When the (112) surface plane of tetragonal AlIr2Ni2Ti2Zn in P-4m2 (terminated by AlIr2Ni2Ti2Zn over AlIr2Ni2Ti2Zn) is calculated with r2SCAN, the surface energy σ is 2.0 J m-2.
We ran r2SCAN on the (101) surface plane of tetragonal FSSm in P4/nmm (terminated by S over F) and found that its surface energy σ is 1.0 J m-2.
When the (001) surface plane of monoclinic AlBa2O5Y in P2_1/c (terminated by O over O and Ba) is calculated with r2SCAN, the surface energy σ is 0.9 J m-2.
We ran r2SCAN on the (100) surface plane of ε-Al8Fe5 (terminated by 4 Al over 2 Fe) and found that its surface energy σ is 1.6 J m-2.
When the (111) surface plane of cubic Ba2NiO6Re in Fm-3m (terminated by half a plane of Ni over BaO3) is calculated with r2SCAN, the surface energy σ is 0.7 J m-2.
We ran r2SCAN on the (100) surface plane of monoclinic N5Sr2W2 in C2/m (terminated by N over W) and found that its surface energy σ is 1.0 J m-2.
We ran r²SCAN+rVV10 on the (010) surface of C5H9CdClN2S3 in P-1 (ending in S over C, H, H and H) and found that its surface energy σ is 0.2 J m-2.
We ran r2SCAN on the (110) surface plane of cubic AlP (terminated by AlP over AlP) and found that its surface energy σ is 1.0 J m-2.
When the (001) surface of LaPO4 in P21/c (ending in half a plane of O over La) is calculated with r2SCAN, the surface energy σ is 0.8 J m-2.
When the (010) surface plane of monoclinic NbO4Zr in C2/m (terminated by NbO4Zr over NbO4Zr) is calculated with r2SCAN, the surface energy σ is 0.9 J m-2.
When the (001) surface plane of tetragonal Cl4GdLi in I4_1/a (terminated by 2 Cl over LiGd) is calculated with r2SCAN, the surface energy σ is 0.3 J m-2.
We ran r2SCAN on the (103) surface of LaNiPtGa2 in P4/nmm (ending in NiGa over Pt) and found that its surface energy σ is 1.2 J m-2.
When the (0001) surface of Ba2InAlO5 in P63/mmc (ending in half a plane of BaO over Al) is calculated with r2SCAN, the surface energy σ is 1.2 J m-2.
We ran r2SCAN on the (010) surface plane of orthorhombic Ga4NiY in Cmcm (terminated by half a plane of Ga over Ga) and found that its surface energy σ is 1.1 J m-2.
When the (101) surface plane of scheelite-type CaO4Se (terminated by Ca over O) is calculated with r2SCAN, the surface energy σ is 0.7 J m-2.
We ran r2SCAN on the (100) surface plane of cubic Nd3S4 in I-43d (terminated by half a plane of Nd over 2 S) and found that its surface energy σ is 0.8 J m-2.